An ordered alloy with Pb substituting for 1 of 16 Si atoms in silicon (Fd-3m) (charge-neutral Si₁₅Pb cell with F-43m symmetry, sheared on the (111) plane in the [11-2] direction, remaining stresses relaxed to zero) was studied in PBEsol, where its Cauchy shear stress at 21% shear strain equals 5.09 GPa, its Cauchy shear stress at 24.5% shear strain equals 5.32 GPa, its Cauchy shear stress at 26.9% shear strain equals 5.42 GPa, its Cauchy shear stress at 28% shear strain equals 5.40 GPa, its Cauchy shear stress at 29.8% shear strain equals 5.26 GPa and its Cauchy shear stress at 31.5% shear strain equals 5.05 GPa. gallium nitride (P6₃mc) (hexagonal wurtzite, shear plane (0001), shear direction [1-100], cell otherwise free to deform) was studied in r²SCAN, where its Cauchy shear stress at 35.9% shear strain equals 20.9 GPa and its Cauchy shear stress at 36.8% shear strain equals 19.5 GPa. Within PBEsol, an ordered alloy with Fe on 1 of 8 Al sites in AlN (P63mc) (wurtzite structure, neutral Al7FeN8 cell of symmetry P3m1, in shear on (10-10) along [-12-10], other stresses relaxed) is found to have a Cauchy shear stress at 21% shear strain of 15.6 GPa, a Cauchy shear stress at 24.5% shear strain of 15.3 GPa and a Cauchy shear stress at 28% shear strain of 13.1 GPa. An ordered alloy with Sb on 1 of 4 As sites in GaAs (F-43m) (neutral Ga4As3Sb cell of symmetry P-43m, in shear on (111) along [11-2], other stresses relaxed) was studied in r²SCAN, where its Cauchy shear stress at 42% shear strain equals 5.24 GPa.